Simulation summary

At the PBE0-D3(BJ)/SMD//B3LYP-D4 level, the aqueous cleavage of the Ti-N bond of Ti(OOH)(OH)2-NHTi(OH)3 (a cluster model of titanium nitride in peroxide) by H2O2 (keeping its O-O bond) (3 extra explicit H2O, [etchant] = 1 M, incoming ligand coordinates to the metal first) (remark: this method missed its lab check; the vibrations don't confirm a saddle; includes the metal's uptake of water; the metal may hold too few waters; forms with a further bridge, which can be much lower, were left out) shows a Gibbs free energy of the fourth transition state (Ti-N bond cleavage) relative to the separated reactants at 25 °C of 2.6 kJ/mol.

At the r²SCAN-D4/SMD//B3LYP-D4 level, Ge-N cleavage by aqueous HF2⁻ etchant on surface-oxidized Ge nitride (surface cluster model GeF3-NH2) (3 extra explicit H2O, [etchant] = 1 M, associative pathway) (remark: this method missed its lab check) shows a ΔG_TS4 relative to infinitely separated reactants (Ge-F made, H transferred), 25 °C of -47.6 kJ/mol, a ΔG for forming the fourth intermediate, an adduct, from the isolated reactants at 25 °C of -112.3 kJ/mol, a relative free energy ΔG of the Ge–N bond-breaking transition state TS5 at 25 °C (separated reactants taken as zero) of -42.3 kJ/mol and a relative Gibbs energy of the post-reaction complex (25 °C, separated reactants as zero) of -133.2 kJ/mol.

According to ωB97M-V/SMD//B3LYP-D4, the aqueous cleavage of the Zr-O bond of ZrF3-OSi(OH)3 (a cluster model of a silicate of Zr) by HF2⁻ (3 further explicit waters, etchant at 1 mol/L, a path on which the metal first binds the new group) (remark: this method missed its lab check; includes the metal's uptake of water; the metal may hold too few waters; forms with a further bridge, which can be much lower, were left out) has a Gibbs free energy of the fourth transition state (Zr-O bond cleavage) relative to the separated reactants at 25 °C of -96.0 kJ/mol and a relative Gibbs energy of the post-reaction complex (25 °C, separated reactants as zero) of -131.1 kJ/mol.

According to r²SCAN-D4/SMD//B3LYP-D4, aqueous-phase scission of the zirconium–oxygen bond in Zr(OH)F2-OZr(OH)3 (a molecular model for ZrO2) by H2O2 (whose oxygen–oxygen bond stays intact) (3 extra explicit H2O, [etchant] = 1 M, incoming ligand coordinates to the metal first) (remark: this method missed its lab check; includes the metal's uptake of water; the metal may hold too few waters; forms with a further bridge, which can be much lower, were left out) has a Gibbs free energy of the fourth transition state (Zr-O bond cleavage) relative to the separated reactants at 25 °C of -69.2 kJ/mol and a relative Gibbs energy of the post-reaction complex (25 °C, separated reactants as zero) of -95.9 kJ/mol.

At the r²SCAN-D4/SMD//B3LYP-D4 level, the Si–N bond-breaking reaction between H3PO4 and SiF3-NHSi(OH)3 (silicon nitride in the cluster approximation) under aqueous conditions (3 extra explicit H2O, [etchant] = 1 M, associative pathway) (remark: this method missed its lab check) shows a G(TS4) − G(separated reactants) for H transfer at 25 °C of -32.4 kJ/mol, a ΔG for forming the fourth intermediate, an adduct, from the isolated reactants at 25 °C of -31.1 kJ/mol, a relative free energy ΔG of the Si–N bond-breaking transition state TS5 at 25 °C (separated reactants taken as zero) of -4.8 kJ/mol and a relative Gibbs energy of the post-reaction complex (25 °C, separated reactants as zero) of -51.6 kJ/mol.

At the ωB97M-V/C-PCM//B3LYP-D4 level, H3PO4-assisted hydrolysis of the Si–O bond in the SiO2 cluster model Si(OSiH3)F2-OSiH3 in aqueous solution (3 extra explicit H2O, [etchant] = 1 M, associative pathway) (remark: this method missed its lab check) shows a Gibbs free energy of the fourth transition state (Si-O bond cleavage) relative to the separated reactants at 25 °C of 59.0 kJ/mol.

According to LC-ωPBE-D3(BJ)/SMD//B3LYP-D4, OH⁻ attack on a SiF3-N(CH3)2 cluster representing SiCN with Si–N bond rupture in aqueous medium (3 extra explicit H2O, [etchant] = 1 M, associative pathway) (remark: this method missed its lab check; no saddle was found, so a constrained structure stands in for it) has a Gibbs free energy of the fourth transition state (Si-N bond cleavage) relative to the separated reactants at 25 °C of -51.4 kJ/mol.

At the ωB97M-V/SMD//B3LYP-D4 level, the gallium silicate model compound SiF3-OGa(OH)2(H2O) undergoing Si–O cleavage by HF in aqueous medium (3 extra explicit H2O, [etchant] = 1 M, associative pathway) (remark: this method missed its lab check; in ωB97M-V/SMD it lies below a neighboring minimum, so is no barrier from that side; includes the metal's uptake of water; the metal may hold too few waters; forms with a further bridge, which can be much lower, were left out) shows a G(TS4) − G(separated reactants) for H transfer at 25 °C of -32.5 kJ/mol.

According to ωB97M-V/SMD//B3LYP-D4, the scission of the Si-N bond of Si(NH2)2(OH)-NHSiH3 (a Si3N4 model cluster) by OH⁻ in aqueous solution (6 extra explicit H2O, [etchant] = 1 M, associative pathway) (remark: this method missed its lab check) has a G(TS4) − G(separated reactants) for H transfer at 25 °C of 29.8 kJ/mol, a ΔG for forming the fourth intermediate, an adduct, from the isolated reactants at 25 °C of 20.6 kJ/mol, a Gibbs energy of the fifth transition state relative to the separated reactants, Si-N breaks and H transfer, 25 °C of 21.3 kJ/mol and a relative Gibbs energy of the post-reaction complex (25 °C, separated reactants as zero) of -32.0 kJ/mol.

According to LC-ωPBE-D3(BJ)/SMD//B3LYP-D4, HF2⁻ attack on a Sn(OH)3-OSn(OH)3 cluster representing SnO2 with Sn–O bond rupture in aqueous medium (6 extra explicit H2O, [etchant] = 1 M, incoming ligand coordinates to the metal first) (remark: this method missed its lab check; no saddle was found, so a constrained structure stands in for it; includes the metal's uptake of water; the metal may hold too few waters; forms with a further bridge, which can be much lower, were left out) has a Gibbs free energy of the fourth transition state (Sn-O bond cleavage) relative to the separated reactants at 25 °C of -102.6 kJ/mol.

At the LC-ωPBE-D3(BJ)/SMD//B3LYP-D4 level, H3PO4-mediated Si–O bond scission in the SiO2 model cluster SiF3-OSiH3 in water (4 extra explicit H2O, [etchant] = 1 M, associative pathway) (remark: this method missed its lab check) shows a G(TS4) − G(separated reactants) for H transfer at 25 °C of 23.9 kJ/mol, a ΔG for forming the fourth intermediate, an adduct, from the isolated reactants at 25 °C of 13.5 kJ/mol, a relative free energy ΔG of the Si–O bond-breaking transition state TS5 at 25 °C (separated reactants taken as zero) of 38.4 kJ/mol and a relative Gibbs energy of the post-reaction complex (25 °C, separated reactants as zero) of 26.0 kJ/mol.

At the ωB97M-V/C-PCM//B3LYP-D4 level, Ti-O bond scission in Ti(OSiH3)2(OH)-OSiH3 (Ti silicate cluster model) by H2O2 in water without O-O bond cleavage (3 extra explicit H2O, [etchant] = 1 M, incoming ligand coordinates to the metal first) (remark: this method missed its lab check; in ωB97M-V/SMD it lies below a neighboring minimum, so is no barrier from that side; includes the metal's uptake of water; the metal may hold too few waters; forms with a further bridge, which can be much lower, were left out) shows a G(TS4) − G(separated reactants) for H transfer at 25 °C of 19.0 kJ/mol.

According to r²SCAN-D4/SMD//B3LYP-D4, H2F3⁻ attack on a Si(CH3)2(NH2)-NHSiH3 cluster representing SiCN with Si–N bond rupture in aqueous medium (3 extra explicit H2O, [etchant] = 1 M, associative pathway) (remark: this method missed its lab check; in ωB97M-V/SMD it lies below a neighboring minimum, so is no barrier from that side) has a Gibbs free energy of the fourth transition state (Si-N bond cleavage) relative to the separated reactants at 25 °C of -22.0 kJ/mol.

According to ωB97M-V/C-PCM//B3LYP-D4, the aqueous cleavage of the Nb-O bond of NbO(OH)2-ONbO(OH)2 (a cluster model of Nb2O5) by H2O2 (keeping its O-O bond) (3 further explicit waters, etchant at 1 mol/L, a path on which the metal first binds the new group) (remark: this method missed its lab check; no saddle was found, so a constrained structure stands in for it; includes the metal's uptake of water; the metal may hold too few waters; forms with a further bridge, which can be much lower, were left out) has a Gibbs free energy of the fourth transition state (Nb-O bond cleavage) relative to the separated reactants at 25 °C of -35.2 kJ/mol.

According to LC-ωPBE-D3(BJ)/SMD//B3LYP-D4, the oxidation of the Si–Si bond in the silicon cluster model SiF3-SiH3 by HO2⁻ in aqueous solution (3 more waters included explicitly, 1 mol dm⁻³ etchant, oxidation proceeds stepwise) (remark: this method missed its lab check) has a Gibbs energy of the fourth transition state relative to the separated reactants (Si-O forms, Si-Si breaks, O-O breaks and H transfer, 25 °C) of 7.1 kJ/mol.